First-principles data

Within r2SCAN, Re on Y's site in YAl3N4 (Cm) (an ordered alloy) is found to have a nearest-neighbor Re-N distance (charge state +4) of 1.81 Å, an off-center displacement of Re (charge state +4) of 0.04 Å, a nearest-neighbor Re-N distance (charge state +3) of 1.85 Å, an off-center displacement of Re (charge state +3) of 0.02 Å, a nearest-neighbor Re-N distance (charge state +2) of 1.92 Å and an off-center displacement of Re (charge state +2) of 0.10 Å.